Calculated properties

## Ni2SbSr5 in I4/mcm, no. 140
DFT-r2SCAN results
absolute value of the nuclear quadrupole coupling constant of antimony: 62.7 MHz
highest nuclear quadrupole resonance frequency of antimony: 18.8 MHz